DFT results

* HfSi$_{3}$O$_{8}$ [C2/m, no. 12]: DFT (PBEsol) average electron effective mass 0.85 mₑ